amorphous InGaZnO4 (cooled at 3 K/ps), O atom (bonded to 1 In, 1 Ga and 1 Zn at 1.88 to 2.09 Å), defect-free, quenched sample 3
functional: HSE06 on r²SCAN geometries
remark: such values missed their lab check; a learned potential made the glass
quadrupole coupling C_Q of ¹⁷O: 4.44 MHz